Simulation summary

When C40 Si2W is calculated with r2SCAN+rVV10, the enthalpy of formation is -0.26 eV per atom. In experiments on Si2W (I4/mmm), the formation enthalpy is -94.1 kJ/mol, or -0.325 eV/atom (298 K).
We ran rVV10 on PtS2Se2Sn (space group P-3m1) and found that its volume is 22.8 A^3/atom.
When C2Hf2NNb (space group I4mm) is calculated with DFT-PBEsol, the ρλ perpendicular to the c-axis is 8.996 10⁻¹⁶ Ω m², the (ρλ)_c is 17.70 10⁻¹⁶ Ω m², the Poisson's ratio (Hill) is 0.214, the vL (polycrystal) is 6.829 km s⁻¹, the vt (polycrystal) is 4.120 km s⁻¹ and the elastic-constant Debye temperature TD is 599.8 K.
We ran TM on rutile WO2 (space group P42/mnm) (-0.5% biaxial strain in the (100) plane) and found that its calculated band gap is 0.00 eV.
When CaP2Ta (space group R-3m) is calculated with PET-OMAD-S (machine-learned potential), the lowest zone-center optical phonon frequency (negative if imaginary) is 142.9 1/cm.
We ran DFT-HSE06 on AlBIn2N4 (space group I-4) (+2% strain along the [110] axis, no transverse cell relaxation) and found that its calculated minimum direct band gap is 2.488 eV.
We ran DFT-PBEsol on Ba2MgS3 (space group Immm) and found that its effective mass of electrons is 0.43 m_e.
We ran GFN1-xTB (tight binding) on B2NP (space group P-4m2) (at 4 GPa) (remark: without LO-TO splitting) and found that its highest-frequency Γ mode without LO–TO splitting is 923 1/cm.
We ran HISS on Mg6HfO8 (space group Fm-3m) and found that its elastic stiffness coefficient c44 is 129.5 GPa, its Poisson's ratio (Hill) is 0.211, its vL (polycrystal) is 7.614 km s⁻¹, its vt (polycrystal) is 4.607 km s⁻¹ and its elastic-constant Debye temperature TD is 694.9 K.
When Pb5Rh4Sn3 (space group P-43m) is calculated with MACE-MPA-0 (machine-learned potential), the enthalpy of formation is -0.17 eV per atom.
When GeSi2 (space group Fddd) is calculated with DFT-PBEsol, the mean density of states in a window of roughly ±0.2 eV centred on EF is 0.444 states/eV per atom.
When O2Si (space group P-3m1) is calculated with r2SCAN+D3(BJ), the cell length a is 2.668 Å, the mass density is 3.560 g/cm3 and the mean distance to the closest neighbouring atom is 1.785 Å. Experimentally, O2Si (amorphous, quartz glass) has a density of 2.21 g/cm³ (293 K).